Computed values

When an O atom (bonded to 1 In, 1 Ga and 1 Zn; to 1 In, 2 Ga and 1 Zn without the defect; 3.57 Å from the defect) at an O vacancy (charge +2; the missing O was bonded to 2 In and 1 Ga; nearest metals In at 2.1 Å, In at 2.5 Å, Ga at 2.6 Å, Ga at 3.2 Å and Zn at 3.6 Å) in reduced-density amorphous InGaZnO4 (ρ = 5.53 g cm⁻³) is calculated with LAK on r2SCAN geometries (remark: such values missed their lab check; a learned potential made the glass; includes a lasting rearrangement of the glass), the NQCC C_Q for ¹⁷O is -3.27 MHz.